Computed values

At the LAK level, GaAlSb₂ in F4̄3m (remark: doubtful: it includes the strain energy of another functional's geometry) shows a formation energy of -0.2 eV/atom.